compound & symmetry & theory & volume [Å3/atom] \\
\hline
HfNbTi$_{2}$Si$_{4}$ & Pmmm, No. 47 & GGA-PBE & 15.8 \\